{"compound": "Mo3NbC3Si", "space_group": "Immm", "method": "LAK", "DOS within ~0.2 eV of EF [states/eV per atom]": 0.640}
{"compound": "Sc3GaN4", "space_group": "P21/m", "method": "DFT (PBEsol)", "formation energy from the elements [eV per atom]": -1.58}